1. O solute at the Σ5(210)[001] STGB in fcc Cu, solute on the Cu site 1.0 Å away from the interface plane, boundary area of 0.86 nm² per solute atom: r2SCAN meta-GGA (remark: this method missed its lab check) solute binding energy relative to an interstitial site in bulk Cu, negative if bound -0.99 eV